monoclinic tin mercury selenide Sn$_{5}$HgSe$_{6}$ (C2/m, #12) | DFT-HSE06 | electronic density of states near the Fermi level (within about 0.4 eV): 0.116 states/eV per atom
cubic iron silicide Fe$_{5}$Si$_{3}$ (Im$\bar{3}$m, #229), Mn-for-Fe substitution ($\mathrm{Mn_{Fe}}$) (next to 8 Fe), Mn doping level: 10% | MS-B86bl | electronic density of states near the Fermi level (within about 0.4 eV): 0.418 states/eV per atom | spin polarization near E$_{F}$: 75.71 % | net magnetic moment of the simulation cell (spin only): 7 μB | maximum atom-resolved spin moment: 2.774 μB
rutile vanadium(IV) oxide, S-for-O substitution ($\mathrm{S_{O}}$), on 1 of 16 sublattice sites | DFT-HSE06 | electronic density of states near the Fermi level (within about 0.4 eV): 0.001 states/eV per atom | net magnetic moment of the simulation cell (spin only): 8 μB | maximum atom-resolved spin moment: 1.181 μB
Cu2HgSiSe2Te2 (Fmm2) | DFT-PBEsol | electronic density of states near the Fermi level (within about 0.4 eV): 0.160 states/eV per atom
titanium vanadium selenide TiV$_{2}$Se$_{6}$, Bi-for-vanadium substitution ($\mathrm{Bi_{V}}$) in a sheet, on 1 of 6 sublattice sites | TM | electronic density of states near the Fermi level (within about 0.4 eV): 0.463 states/eV per atom | spin polarization near E$_{F}$: 18.57 % | net magnetic moment of the simulation cell (spin only): 5.308 μB | maximum atom-resolved spin moment: 1.305 μB
tetragonal Mg-Ir-Pd compound Mg$_{5}$IrPd$_{4}$ (P4/mmm, #123), Pt-for-Ir substitution ($\mathrm{Pt_{Ir}}$), on 1 of 4 sublattice sites | DFT-PBEsol | electronic density of states near the Fermi level (within about 0.4 eV): 0.291 states/eV per atom
orthorhombic lanthanum copper palladium antimonide LaCuPdSb$_{2}$ (Cmme, #67), In-for-Sb substitution ($\mathrm{In_{Sb}}$) (4-fold site), on 1 of 12 sublattice sites | DFT-HSE06 | electronic density of states near the Fermi level (within about 0.4 eV): 0.325 states/eV per atom
Ti3Ir2In3 (P-62m), Mo substituting for Ti, 1 in 9 | r2SCAN+SOC | electronic density of states near the Fermi level (within about 0.4 eV): 0.468 states/eV per atom
tetragonal Ca$_{8}$As$_{5}$Se (I$\bar{4}$, #82), neutral interstitial C ($\mathrm{C_{i}}$), supercell size: 28 atoms | BLYP | electronic density of states near the Fermi level (within about 0.4 eV): 0.206 states/eV per atom
MnCr2WO8 (Cmmm) | WC (remark: not the ground state) | electronic density of states near the Fermi level (within about 0.4 eV): 0.390 states/eV per atom | spin polarization near E$_{F}$: 59.57 % | maximum atom-resolved spin moment: 3.052 μB
SrCa2LaIr (P4/mmm) | MS0 | electronic density of states near the Fermi level (within about 0.4 eV): 0.693 states/eV per atom
trigonal calcium gold aluminum germanide Ca$_{3}$AuAl$_{3}$Ge$_{2}$ (P31m, #157), neutral missing Al atom ($\mathrm{v_{Al}}$), supercell size: 27 atoms | DFT-HSE06 | electronic density of states near the Fermi level (within about 0.4 eV): 0.212 states/eV per atom
B2 TiRu | rMS-RPBEl | electronic density of states near the Fermi level (within about 0.4 eV): 0.250 states/eV per atom
monoclinic Ba$_{2}$AgB$_{2}$O$_{6}$ (C2/m, #12), Ge-for-B substitution ($\mathrm{Ge_{B}}$), on 1 of 6 sublattice sites | DFT-PBEsol (remark: doubtful: the average over energy may be far from the value at the Fermi level itself, and can even change the other way) | electronic density of states near the Fermi level (within about 0.4 eV): 0.127 states/eV per atom
tetragonal lanthanum nickel zinc silicide La$_{2}$Ni$_{3}$ZnSi$_{4}$ (P$\bar{4}$m2, #115) | DFT-HSE06 | electronic density of states near the Fermi level (within about 0.4 eV): 0.318 states/eV per atom
orthorhombic Ca-Sr-Ni-Pd compound Ca$_{2}$Sr$_{6}$NiPd (Amm2, #38) | DFT (LDA) | electronic density of states near the Fermi level (within about 0.4 eV): 0.600 states/eV per atom | ΔH$_{mix}$ relative to CaSr$_{3}$Pd (I4mm) and CaSr$_{3}$Ni (I4mm): 0.034 meV/atom
Ti8GaC4 (I4/m), Zr substituting for Ti (site 2 of 2), 6.25% Zr | DFT-HSE06 | electronic density of states near the Fermi level (within about 0.4 eV): 0.399 states/eV per atom
Rh2PdSb (I4/mmm), Ni substituting for Rh, 1 in 16 | r2SCAN+rVV10 | electronic density of states near the Fermi level (within about 0.4 eV): 0.861 states/eV per atom
tetragonal Yb-Zn compound YbZn$_{11}$ (I4$_{1}$/amd, #141) | optPBE-vdW | electronic density of states near the Fermi level (within about 0.4 eV): 0.194 states/eV per atom
trigonal In$_{2}$AlN$_{2}$As (P3m1, #156) | DFT-r2SCAN | electronic density of states near the Fermi level (within about 0.4 eV): 0.075 states/eV per atom
hexagonal tantalum molybdenum silicide TaMoSi (P$\bar{6}$2m, #189) | r2SCAN+SOC | electronic density of states near the Fermi level (within about 0.4 eV): 0.354 states/eV per atom
gamma-molybdenum monocarbide, Li-for-Mo substitution ($\mathrm{Li_{Mo}}$), on 1 of 18 sublattice sites | DFT-PBEsol | electronic density of states near the Fermi level (within about 0.4 eV): 0.306 states/eV per atom
Sc3Ni4P4 (C2/m) | DFT-HSE06 | electronic density of states near the Fermi level (within about 0.4 eV): 0.226 states/eV per atom
triclinic Mg-Ag-Pd-Al compound Mg$_{2}$Ag$_{3}$PdAl$_{4}$ (P1, #1) | SOGGA | electronic density of states near the Fermi level (within about 0.4 eV): 0.286 states/eV per atom | ΔH$_{mix}$ relative to MgAg$_{2}$Al$_{2}$ (C2/m) and MgPd$_{2}$Al$_{2}$ (C2/m): -9.004 meV/atom